DFT results

1. rhombohedral AlCuNiSr in R3m: r2SCAN-L E_form -0.32 eV per atom
2. Pb3Zn3Te5Se in Cm: HSE calculated Eg (direct) 1.061 eV
3. monoclinic ZrSeTe in C2/m, -0.8% uniaxial strain along [100]: r2SCAN+rVV10 (remark: without LO-TO splitting) highest-frequency Γ mode without LO–TO splitting 237 cm⁻¹
4. W2GaSi3 in P4mm: PET-OMat-S (machine-learned potential) lowest zone-center optical phonon frequency (negative if imaginary) 124.2 cm⁻¹
5. BaIr2As2 in I4/mmm: PET-MAD-S 1.6 (machine-learned potential) (remark: without LO-TO splitting) highest-frequency Γ mode without LO–TO splitting 258 cm⁻¹
6. monoclinic ordered Ba₁.₂₅Sr₀.₇₅Au in Cm: r²SCAN calculated electronic band gap 0.00 eV
7. LaIr in R-3m: GGA-PBEsol (remark: without LO-TO splitting) highest-frequency Γ mode without LO–TO splitting 213 cm⁻¹
8. rhombohedral ordered AlTe₀.₂₅Se₀.₂₅S₀.₅ in R3m: r2SCAN+D3(BJ) (remark: without LO-TO splitting) highest-frequency Γ mode without LO–TO splitting 471 cm⁻¹